First-principles data

According to DD-PBE0, hydrogen interstitial (H_i) in a-In-Ga-Zn-O with In:Ga:Zn = 3:1:1 (average over samples) (remark: a learned potential made the glass; not checked against measurements) has a transition level below conduction band (+1/-1, between each charge's most stable site, counting only the hydride at -1) of -0.81 eV.
According to RPBE at r2SCAN's lattice, N at an interstitial site in monoclinic HfO₂ in P2₁/c (charge +3, C1 symmetry, local vibrational mode: the 2nd highest of 3, mainly a stretch of O-N) (remark: its lab check passed, but had no case like this) has a harmonic wavenumber of 1122 cm-1.
At the r2SCAN-D4//ωB97X-D3(BJ) level, the gas-phase dissociative ionization e⁻ + SiMe3(tBu) → SiMe2(tBu) + CH3⁺ + 2 e⁻ (remark: not checked against measurements) shows a thermochemical threshold energy at 0 K of 13.76 eV.
According to ωB97M-V/C-PCM//B3LYP-D4 with no outer waters, the formation of [Ta(C₂H₄O₂)(OH)₃(H₂O)] from [TaO(OH)₃(H₂O)₂] and C₂H₆O₂ in aqueous solution with release of 2 H₂O (ligand, in any protonation state: ethylene glycol) (remark: not checked against measurements, and ωB97M-V/SMD's mean absolute error on binding constants is 8.1 log units) has a log10 of the equilibrium constant at 25 °C of 7.4.
According to scalar-relativistic ωB97M-V, a pair of neutral V and Tl atoms in vacuum (head-on approach along the lowest potential curve found, at the stated c.m. energy) (remark: not checked against measurements) has a distance of closest approach (at 300 eV) of 0.886 Å, a distance of closest approach (at 1000 eV) of 0.651 Å and a distance of closest approach (at 3000 eV) of 0.4661 Å.
According to rev-vdW-DF2, CH₃C adlayer on Si-terminated Mo₃Si(110) (1.35 nm² surface supercell) has a work function (9.6 per nm²) of 3.60 eV, a mean Bader charge per adsorbate (9.6 per nm²) of -1.19 e, a work function (10.3 per nm²) of 3.68 eV, a mean Bader charge per adsorbate (10.3 per nm²) of -1.15 e, a work function (11.8 per nm²) of 3.56 eV and a mean Bader charge per adsorbate (11.8 per nm²) of -1.17 e.
According to r2SCAN+rVV10, the band of the twist of SiH2 bonded to two Si (mixed with the rock of SiH3 bonded to Si; one mode per cell) at the reacting site before the step Si2H5* → SiH* + SiH4(g) (at two bonded surface atoms (Si-Si2H5 and Si-H)) on otherwise H-terminated Si(110) (1.3 nm² supercell) has a harmonic wavenumber of 681 cm-1 and a harmonic wavenumber with D in place of H of 499 cm-1.
According to RPBE ΔSCF on r2SCAN+rVV10 geometries, a C atom (bonded to 2 H and 2 C; one of 2 alike) of intact adsorbed BuSH on bare (0001)-oriented ruthenium surface (areal coverage of 0.99 per square nanometer) (remark: its lab check passed, but had no case like this; at best metastable, as a reacted form is lower; the hole is probably overscreened in this small cell) has a core-level C 1s binding energy (from the Fermi level, calibrated to one measured line) of 284.95 eV.
According to RPBE ΔSCF on r2SCAN+rVV10 geometries, an F atom (bonded to W; F-W 1.90 Å) of intact adsorbed WF6 on pristine C54 TiSi₂(001) (areal coverage of 0.64 per square nanometer) (remark: not checked against measurements; the thin slab distorts; the surface is metastable, as it has a lower form; at best metastable, as a reacted form is lower) has a core-level F 1s binding-energy shift (relative to F bonded to W in gaseous WF6, after adding the adsorbate-free surface's work function) of -6.55 eV.
At the PBEsol + non-self-consistent spin-orbit coupling on rescaled r2SCAN geometries level, a freestanding 1.09-nm-thick (110)-oriented thin film of Ir in Fm3̄m (8 layers of atoms, upper face decorated with ordered chlorine adatoms at an areal density of 9.5 nm⁻²) (remark: functionals differ widely on its moments) shows a density of states at the Fermi level (per atom of the conductor) of 1.25 states/(eV atom).
According to LC-ωPBE-D3(BJ)/SMD//B3LYP-D4, the aqueous cleavage of the Sn-O bond of Sn(OH)3-OSn(OH)2CH3 (a cluster model of a tin-oxo resist) by OH⁻ (hydrolytic pathway, 1 M etchant, 3 added explicit waters) (remark: this method missed its lab check; the change with temperature is unreliable; the metal has fewer neighbors than in many solids, so may react far more easily than its film; the metal may hold too few waters; ωB97M-V's barriers on metals are below measured ones; forms with a further bridge, which can be much lower, were left out) has a log10 of the Eyring rate per bond in s⁻¹ (80 °C, 1 mol/L of etchant) of 8.8.
According to transition-state theory on r2SCAN+rVV10, butanethiol adsorbed on TiN(111) with NH adsorbed at full coverage in the would-be N positions of the next layer (cell footprint 0.93 nm², gas pressure set to 10 Pa) (remark: not checked against measurements) has a log10 of the equilibrium fractional coverage by the intact molecule, ignoring reactions (250 °C) of -8.0.
According to ωB97M-V//ωB97X-D3(BJ), the dissociative attachment process e + SnFI₂ → F + SnI₂⁻ in the gas phase (remark: not checked against measurements) has a thermochemical threshold energy at 0 K of 1.24 eV.
At the RPBE-D3//r2SCAN+rVV10 level, SiH₃Cl adsorbed at the bare (0001) face of α-Al₂O₃ (coverage 0.73 per nm², reacted: split into SiH3 (on O) and Cl (on Al), 1 Si-Cl bond opened) (remark: not checked against measurements; other products may be lower) shows a reactive adsorption energy from the gas (negative if exothermic) of -1.83 eV.
According to DFT (r2SCAN), a freestanding 3-nm-thick (101)-oriented thin film of CuAl₂ in I4/mcm (48 atomic planes, both surfaces ending in Al 0.34 Å above the adjacent Cu plane as cut) has a density of states at the Fermi level of 0.310 states/(eV atom).
According to scalar-relativistic CCSD(T), an isolated pair of neutral P and Hf atoms (lowest electronic state found, relative to the separate atoms) (remark: not checked against measurements; lacks spin-orbit coupling, which matters here) has an interaction energy (1.8 Å apart) of -0.248 eV and an interaction energy (2 Å apart) of -3.040 eV.
According to scalar-relativistic MP2, an isolated pair of neutral P and Sc atoms (lowest electronic state found, classical scattering by the repulsive part of the potential, by centre-of-mass energy) (remark: not checked against measurements; less sure, as one determinant describes the pair poorly) has a momentum-transfer cross section (at 100 eV) of 3.26 Å², a momentum-transfer cross section (at 300 eV) of 1.91 Å², a momentum-transfer cross section (at 1000 eV) of 0.840 Å² and a momentum-transfer cross section (at 3000 eV) of 0.369 Å².
At the HSE06-D3(BJ)//r2SCAN+rVV10 level, the etch step (*O)SiF3 + CF4(g) → *OCF3 + SiF4(g) (CF4 breaking the last Si-O back bond; once the site has reacted with 2 HF) on amorphous SiO2 with 4.1 OH per nm² (at the Si that starts bonded to F at 1.56, F at 1.57, F at 1.57 and O at 1.60 Å, whose 1.60 Å bond breaks, 1.45 nm² cell) (remark: not checked against measurements; a better way to the gas may need less; one patch of a glass that a learned potential made; one site of one small amorphous model; the surface is metastable, as it has a lower form) shows a desorption energy of the gaseous product of 0.24 eV.
According to r2SCAN with semicore states, an O atom (bonded to 4 In at 2.09 to 2.28 Å) in amorphous In-Ga-Zn oxide (In:Ga:Zn = 4:2:3) (defect-free, quenched sample 5) (remark: such values missed their lab check; a learned potential made the glass) has a quadrupole coupling C_Q of ¹⁷O of -2.53 MHz.
According to B2GP-PLYP-D3(BJ)//ωB97X-D3(BJ), electron-impact ion-pair formation from gas-phase Sn(GeH₃)Cl₃ producing SnCl₃⁻ and GeH₃⁺ (remark: not checked against measurements) has a thermochemical threshold energy at 0 K of 6.51 eV.
According to ωB97M-V//ωB97X-D3(BJ), the gas-phase dissociation SiF2(NHtBu)⁺ → SiF2 + NHtBu⁺ (rearranged) (remark: not checked against measurements) has a dissociation energy at 0 K of 0.15 eV.
According to LAK on r2SCAN geometries, an O atom (bonded to 2 In and 1 Ga; 2.60 Å from the defect) at an O vacancy (charge 0; the missing O was bonded to 2 In, 1 Ga and 1 Zn; nearest metals In at 1.5 Å, In at 1.7 Å, Ga at 2.3 Å, Zn at 2.9 Å and Ga at 3.4 Å) in amorphous In-Ga-Zn oxide (In:Ga:Zn = 3:1:2) (remark: such values missed their lab check; a learned potential made the glass; includes a lasting rearrangement of the glass) has a quadrupole coupling C_Q of ¹⁷O of 4.66 MHz.
According to r2SCAN+rVV10, Hf₀.₅Zr₀.₅O₂ with the monoclinic P21/c structure, Al acceptors on 6.25% of the cation sublattice, O-site vacancies (1.56%) providing charge compensation (-3% biaxial strain relative to the polar phase's (001) plane, lowest-energy orientation for this phase, one Hf₁₅Zr₁₅Al₂O₆₃ SQS cell) has a volume per cation site of 33.06 Å³ and a mean in-plane stress (positive if tensile) of -12.6 GPa.
At the ωB97M-V without VV10//ωB97X-D3(BJ) level, gaseous InH3(PMe3) (name: trihydrido(trimethylphosphine)indium) (remark: not checked against measurements) shows a mean static electronic polarizability of 16.5 Å³.